Calculated properties

At the HSE06 on r2SCAN geometries level, an O atom (neighbours Zn at 1.94 Å (which has 3 O), Zn at 1.98 Å (4 O), Zn at 2.01 Å (3 O), Zn at 2.04 Å (5 O); 2.34 Å from the defect) at an O vacancy (charge +1; the missing O was bonded to 1 In, 1 Ga and 2 Zn; nearest metals Zn at 1.6 Å, Ga at 1.9 Å, Zn at 2.3 Å, In at 3.0 Å and Ga at 3.2 Å) in InGaZnO4 in the amorphous state (remark: not checked against measurements; a learned potential made the glass; the structure isn't a minimum in HSE06; this form is never the stable one in HSE06) shows an isotropic ¹⁷O hyperfine coupling of -72.0 MHz, a principal ¹⁷O hyperfine value (smallest in size) of -63.1 MHz, a principal ¹⁷O hyperfine value (middle in size) of -63.7 MHz and a principal ¹⁷O hyperfine value (largest in size) of -89.3 MHz.